monoclinic niobium diantimonide (20-1)/trigonal SrMg<sub>2</sub>N<sub>2</sub> (10-11) stack, lattice match 2 / r2SCAN+rVV10 (remark: this method failed a lab check: work of separation) / work of separation 0.768 J/m²
cubic ruthenium aluminide (110) deposited on orthorhombic tetraindium tritelluride (010) / r2SCAN+rVV10 with HSE06 band edges (remark: this method failed a lab check: a barrier's change between two metals on one substrate) / electron barrier 0.336 eV / hole barrier 0.130 eV
trigonal SrZn<sub>2</sub>As<sub>2</sub> (0001)/cubic gallium arsenide (111)A stack, lattice match 3 / r2SCAN+rVV10 / work of separation 0.950 J/m² / shortest distance across 2.55 Å / interface dipole 0.161 eV
bcc lithium (100)/tetragonal zirconia (001) stack, lattice match 4 / r2SCAN+rVV10 / shortest distance across 1.80 Å / interface dipole -0.881 eV